Sc6In2N (space group Fm-3m), v_In×, 36 atoms/cell by r2SCAN+D3(BJ)-ATM => mean density of states in a window of roughly ±0.4 eV centred on E_F 0.926 states/eV per atom
Ca2Pt3CuAl4 (space group P-4m2), Ca_Pt× (5-fold site), 30 atoms/cell by r²SCAN => mean density of states in a window of roughly ±0.4 eV centred on E_F 0.441 states/eV per atom
TiO (space group Pm), N substituting for O (site 1 of 9), 1 in 18 by GFN1-xTB (tight binding) => mean density of states in a window of roughly ±0.4 eV centred on E_F 1.240 states/eV per atom
La4PoTe3 (space group Pm-3m), v_La× (next to 6 Te), 32 atoms/cell by r²SCAN => mean density of states in a window of roughly ±0.4 eV centred on E_F 0.654 states/eV per atom
Ti5Si3 (space group P63/mcm), Sb substituting for Ti (15-fold site), 1 in 20 by HISS => mean density of states in a window of roughly ±0.4 eV centred on E_F 0.415 states/eV per atom
ordered PtCoSi0.5Ge0.5 (space group P4mm) by r2SCAN+rVV10 => mean density of states in a window of roughly ±0.4 eV centred on E_F 0.555 states/eV per atom, spin polarisation near the Fermi level -66.89 %, maximum atom-resolved spin moment 1.011 μ_B
Sc7TiMo2Al6 (space group C2) by GGA-PBEsol (remark: doubtful: the average over energy may be far from the value at the Fermi level itself, and can even change the other way) => mean density of states in a window of roughly ±0.4 eV centred on E_F 0.527 states/eV per atom
Nb3WO6 (space group P1), neutral O vacancy (site 1 of 2), 30-atom cell by HSEsol (remark: doubtful: the cells may differ in a second way, such as a distortion that only some of them made, so their differences needn't come from the stated change) => mean density of states in a window of roughly ±0.4 eV centred on E_F 0.260 states/eV per atom
ZrV2SnSe8 (space group C2) by rVV10 => mean density of states in a window of roughly ±0.4 eV centred on E_F 0.579 states/eV per atom, spin polarisation near the Fermi level 53.07 %, maximum atom-resolved spin moment 1.233 μ_B
Ba2CuO3 (space group Immm), Se_O (next to 1 Cu), 1/15 substitution by LDA => mean density of states in a window of roughly ±0.4 eV centred on E_F 0.140 states/eV per atom
Ba2Zn2Al (space group C2/m) by r²SCAN => mean density of states in a window of roughly ±0.4 eV centred on E_F 0.744 states/eV per atom
Ti2PtAl3 (space group Cmmm), v_Al× (next to 4 Al, 4 Pt and 4 Ti), 36 atoms/cell by HSE06 => mean density of states in a window of roughly ±0.4 eV centred on E_F 0.414 states/eV per atom
Mo5Ru8Co (space group Cm), W_Mo (next to 8 Mo and 4 Ru), 1/15 substitution by GGA-PBEsol => mean density of states in a window of roughly ±0.4 eV centred on E_F 0.993 states/eV per atom
Ge2Te3, sheet by r²SCAN => mean density of states in a window of roughly ±0.4 eV centred on E_F 0.420 states/eV per atom
PdGa5 (space group I4/mcm), Ga_Pd×, 24 atoms/cell by BEEF-vdW (remark: doubtful) => mean density of states in a window of roughly ±0.4 eV centred on E_F 0.291 states/eV per atom
Zr5Se3S (space group Cm) by GGA-PBEsol => mean density of states in a window of roughly ±0.4 eV centred on E_F 0.643 states/eV per atom, mixing energy relative to Zr5Se4 and Zr5S4 in the I4/m structure 1.281 meV atom⁻¹